Crystal & Symmetry & Case & measured & Theory & Remark & Result \\
\hline
bowieite (rhodium(III) sulfide) & - & spin-restricted & Rh2S3 (Pbcn): formation enthalpy = -262.8 kJ/mol, or -0.5447 eV/atom (298 K) & DFT (PBE) & - & formation energy -0.49 eV/atom \\
trigonal F6 Mn1 Pd1 & #149 & - & - & r2SCAN+U & the magnetic order is undecided & magnetic moment per atom 0.62 μB per atom \\
hexagonal Ca1 Ge2 Pd3 & #191 & - & - & DFT (r2SCAN) & - & D$_{calc}$ 7.72 g cm⁻³; cohesion energy 4.35 eV/atom; electronic DOS g(E$_F$) 0.43 per eV per atom \\
Cs3SrTlSn3 & C2/m & - & - & DFT (r2SCAN) & - & magnetic moment per atom 0.00 μB per atom \\
triclinic Bi2 Na2 O5 Sr1 & #1 & - & - & r2SCAN+rVV10 & - & formation energy -1.82 eV/atom \\
orthorhombic F6 Hg1 K1 Lu1 & #44 & - & - & hybrid DFT (HSE06) & - & theoretical bandgap 5.04 eV \\
orthorhombic B2 Be2 O5 & #36 & - & - & DFT (r2SCAN) & - & electronic contribution to the dielectric constant from r2SCAN 2.93 \\
tetragonal B2 Mn2 Sc1 & #139 & - & - & DFT (r2SCAN) & - & average volume per atom 11.0 Å^3/atom \\
rhombohedral Mg1 O4 Sc2 & #160 & - & - & DFT (PBE) & - & formation energy -3.20 eV/atom \\
monoclinic Cr1 Li2 Mo1 S4 & #13 & - & - & hybrid DFT (HSE06) & - & theoretical bandgap 1.98 eV \\
Mn7Br13 & P3 & - & - & r2SCAN+U+rVV10 & - & site magnetic moment (max.) 4.54 μ_B; volume magnetization μ$_{0M}$ 0.52 T; min(E$_{non}$-FM) − E$_{FM}$ -12 meV per magnetic atom \\
CaMn2N3 & P3112 & - & - & DFT (r2SCAN) & - & magnetic moment per atom 1.17 μB per atom \\
triclinic K3 Nb1 O10 Sc4 & #1 & - & - & r2SCAN+rVV10 & - & formation energy -3.21 eV/atom \\
BaCu2S2 & Pnma & - & - & an optimally tuned hybrid (PBE-based) & - & optimally tuned short-range exact-exchange fraction 26.3 %; mean-square spread of the Wannier orbital chosen for optimal tuning 0.69 Å² \\
LuAuSn & F-43m & - & - & DFT (PBE) & - & magnetic moment per atom 0.00 μB per atom \\
Cs2TiSb2S6 & P-3 & - & - & r2SCAN+rVV10 & - & magnetic moment per atom 0.00 μB per atom \\
cubic Cs1 Pa2 Rb1 Se6 & #225 & - & - & DFT (r2SCAN) & - & electronic contribution to the dielectric constant from r2SCAN 8.91 \\
CsBr3 & Pnma & - & - & r2SCAN+rVV10 & - & magnetic moment per atom 0.00 μB per atom \\
trigonal Li7 Pb2 & #164 & - & - & DFT (r2SCAN) & - & formation energy -0.38 eV/atom \\
rhombohedral thulium oxide & #167 & - & Tm2O3 (Ia-3): band gap = 5.4 eV & hybrid DFT (HSE06) & 4f levels left out & theoretical bandgap 6.17 eV \\
monoclinic Cl6 Nb1 Tl1 & #15 & - & - & DFT (PBE) & - & formation energy -1.29 eV/atom \\
rhombohedral Ag1 Ce1 O1 P1 & #166 & - & - & r2SCAN+rVV10 & - & formation energy -1.84 eV/atom \\
monoclinic Mn1 O2 Rb1 & #14 & - & - & r2SCAN+U+rVV10 & - & D$_{calc}$ 5.26 g cm⁻³ \\
trigonal Cu1 F6 Fe1 & #163 & - & - & r2SCAN+U & - & average volume per atom 11.3 Å^3/atom \\
La2MnVO6 & P21/c & - & - & hybrid DFT (HSE06) & - & theoretical bandgap 2.11 eV \\
monoclinic Li4 Ni1 O6 Te1 & #12 & - & - & DFT (r2SCAN) & - & theoretical bandgap 2.43 eV \\
cubic Mo1 Rh1 Ta2 & #225 & - & - & DFT (PBE) & - & magnetic moment per atom 0.00 μB per atom \\
Si3O4Br2Cl2 & I41 & - & - & DD-r2SCANH with spin-orbit coupling & - & theoretical bandgap 9.19 eV \\
monoclinic Ba2 Hg3 I2 O4 & #12 & - & - & DFT (r2SCAN) & - & D$_{calc}$ 7.08 g cm⁻³; cohesion energy 3.16 eV/atom \\
tetragonal cobalt chloride & #122 & - & CoCl2 (rhombohedral, R-3m): ordered moment = 3.1 μB (for Co, neutron diffraction) & r2SCAN+U & - & site magnetic moment (max.) 2.58 μ_B; volume magnetization μ$_{0M}$ 0.00 T; min(E$_{non}$-FM) − E$_{FM}$ -22 meV per magnetic atom \\
orthorhombic O4 Sb1 Ta1 & #63 & - & O4 Sb1 Ta1 (stibiotantalite, Pna21): density = 7.5 g/cm³ & DFT (PBE) & - & D$_{calc}$ 7.10 g cm⁻³; energy relative to competing phases 61 meV per atom; cohesion energy 6.05 eV/atom \\
cubic Al1 Fe1 H6 Na1 & #216 & - & - & DFT (PBE) & - & average volume per atom 8.6 Å^3/atom \\